Computed values

We ran HSE06 hybrid DFT on interstitial Zn in diamond cubic Si [Fd-3m] (charge +1, spin 1/2, about Td symmetry, nucleus: Si with 4 Si at 2.35 to 2.36 Å, 4.83 Å from the atom with the most spin, mean of 4 alike) (remark: probably depends on the cell's size; the isotropic part lacks core polarization) and found that its ²⁹Si isotropic hyperfine coupling constant is -65.7 MHz and its anisotropic part b of the silicon-29 hyperfine interaction (where A∥ = a + 2b) is -5.04 MHz.

When the B–Ga complex (B_{Si}–Ga_{Si}) in alpha-quartz O2Si (charge -1, spin 1/2, about C1 symmetry, nucleus: Si with 4 O at 1.60 to 1.63 Å, 3.17 Å from the atom with the most spin) is calculated with PBEsol on HSE06 geometries (remark: the isotropic part lacks core polarization), the ²⁹Si isotropic hyperfine coupling constant is 2.85 MHz and the anisotropic part b of the silicon-29 hyperfine interaction (where A∥ = a + 2b) is -0.54 MHz.